Calculated properties

compound; space group; functional; remark; ΔEf [eV/atom]
Zr2Sn3S3Se7; Cm; LDA; doubtful: it includes the strain energy of another functional's geometry; -0.75
hexagonal CoHfYAs₂; P6₃mc; PET-OMat-S+D3(BJ) (machine-learned potential); -; -1.14
orthorhombic Cu₃PtY₂La₂; Pmm2; PBEsol; -; -0.42
rhombohedral ordered Ba₀.₅Sr₀.₅TlI₃; R3; SevenNet-l3i5 (machine-learned potential); -; -1.43